Computed values

Mn5Ta intermetallic (P-62m, no. 189)
functional: DFT-LDA
remark: doubtful: it includes the strain energy of another functional's geometry
heat of formation: 0.83 eV/atom

SrMg2Hg6 (Immm)
functional: AM05
remark: doubtful: it includes the strain energy of another functional's geometry
heat of formation: -0.29 eV/atom

Au5Sn intermetallic (C2/m, no. 12)
functional: DFT (r2SCAN)
heat of formation: 0.00 eV/atom
observed: Au5Sn (ζ′, hcp, R32): formation enthalpy -34.8 kJ/mol

HfZr5O6 (hafnium zirconium oxide) (P-62m, no. 189)
functional: hybrid DFT (HSE06)
heat of formation: -2.77 eV/atom